DFT results

formula & symmetry & case & functional & remark & Fermi contact term for ⁶⁹Ga [MHz] & b(⁶⁹Ga) (axial hf term, A∥ = a + 2b) [MHz] \\
\hline
wurtzite GaN & - & Zn-Fe pair (ZnGa–FeGa), charge 0, spin 2, about C1 symmetry, nucleus: Ga with 4 N at 1.94 to 1.97 Å, 3.21 Å from the atom with the most spin & DD-PBE0 on HSE06 geometries & the isotropic part lacks core polarization & 13.4 & 1.39 \\
β-Ga2O3 & C2/m & Ge on Ga's site next to N on O's site, charge +1, spin 1/2, on the Ga site with 4 O at a mean 1.84 Å and the O site with 3 Ga at a mean 1.87 Å, about C1 symmetry, nucleus: Ga with 3 O at 1.83 to 1.86 Å and 1 N at 1.91 Å, 1.91 Å from the atom with the most spin & r²SCAN on HSE06 geometries & the isotropic part lacks core polarization; in a test radical the isotropic part was over 25% off the all-electron value & -107 & 2.39 \\
ZB GaAs & - & vacancy-Se pair (VGa–SeAs), charge -1, spin 1/2, about Cs symmetry, nucleus: Ga with 4 As at 2.46 to 2.50 Å, 2.47 Å from the atom with the most spin, mean of 2 alike & DD-PBE0 on HSE06 geometries & probably depends on the cell's size; the isotropic part lacks core polarization & 26.9 & 9.38 \\